Simulation summary

Calculations on Cu2GaTeS2 (space group Cc) with HSE06 yield a calculated band gap of 0.00 eV.
With HSE06, we obtain for SnNiCu2O4 (space group P2/m, no. 10) a calculated band gap of 2.02 eV.
With HSE06, we obtain for Ga2MnNa2O6 (space group C2/m, no. 12) a calculated band gap of 4.22 eV.
With HSE06, we obtain for CoCs3Cl5 (space group I4/mcm, no. 140) a calculated band gap of 4.64 eV.
Calculations on VCdCsBr6 (space group C2, no. 5) with HSE06 yield a calculated band gap of 2.75 eV.
With r2SCAN+U, we obtain for Cs2Ni3VF12 (space group R-3m) a calculated band gap of 0.96 eV.
Calculations on RuTl3Cl7 (space group Cm, no. 8) with HSE06 yield a calculated band gap of 1.46 eV.
With r²SCAN, we obtain for CaCo4Sn12 (space group Im-3) a calculated band gap of 0.00 eV.